First-principles data

formula & system & functional & remark & infrared intensity gained (per cell, as that of one line of the same height) [km/mol] \\
\hline
(101) surface of α-cristobalite SiO2 with 4.9 Q³ silanols/nm² & gain peak (mostly the rock of CH3 bonded to O) in the infrared difference spectrum (after less before, reacting groups only, field normal to the surface, 20 cm-1 line width) of the step O-H* + Si(nPr)(OMe)3 → O-Si(OMe)3* + C3H8, 1.6 nm² cell & r2SCAN+rVV10 & not checked against measurements; the product may have lower forms & 4.1 \\